{"formula": "orthorhombic Mg3VS4", "sg": "Cmmm", "case": "start: r²SCAN", "xc": "G0W0@r²SCAN", "E_g (G0W0/r2SCAN) [eV]": 2.52, "G0W0/r2SCAN lowest spin-allowed direct bandgap [eV]": 2.70, "splitting between majority- and minority-spin conduction band minima in r²SCAN-based G0W0 [eV]": 0.00, "exchange splitting of the valence band maximum from G₀W₀ on top of r²SCAN [eV]": 0.00}
{"formula": "rhombohedral IrB6O12", "sg": "R-3", "case": "start: r²SCAN", "xc": "G0W0@r²SCAN", "E_g (G0W0/r2SCAN) [eV]": 2.64, "G0W0/r2SCAN lowest spin-allowed direct bandgap [eV]": 2.64, "splitting between majority- and minority-spin conduction band minima in r²SCAN-based G0W0 [eV]": 0.00, "exchange splitting of the valence band maximum from G₀W₀ on top of r²SCAN [eV]": 0.00}
{"formula": "orthorhombic NiMnF8", "sg": "Imm2", "case": "start: r²SCAN", "xc": "G0W0@r²SCAN", "E_g (G0W0/r2SCAN) [eV]": 3.09, "G0W0/r2SCAN lowest spin-allowed direct bandgap [eV]": 3.21, "splitting between majority- and minority-spin conduction band minima in r²SCAN-based G0W0 [eV]": 0.00, "exchange splitting of the valence band maximum from G₀W₀ on top of r²SCAN [eV]": 0.00}
{"formula": "orthorhombic Li2CoSiO4", "sg": "Pmn21", "case": "start: r²SCAN", "xc": "G0W0@r²SCAN", "E_g (G0W0/r2SCAN) [eV]": 5.08, "G0W0/r2SCAN lowest spin-allowed direct bandgap [eV]": 5.08, "splitting between majority- and minority-spin conduction band minima in r²SCAN-based G0W0 [eV]": 0.00, "exchange splitting of the valence band maximum from G₀W₀ on top of r²SCAN [eV]": 0.00}
{"formula": "NiAlO(AsO4)", "sg": "C2/c", "case": "start: r²SCAN", "xc": "G0W0@r²SCAN", "E_g (G0W0/r2SCAN) [eV]": 4.98, "G0W0/r2SCAN lowest spin-allowed direct bandgap [eV]": 4.98, "splitting between majority- and minority-spin conduction band minima in r²SCAN-based G0W0 [eV]": 0.00, "exchange splitting of the valence band maximum from G₀W₀ on top of r²SCAN [eV]": 0.00}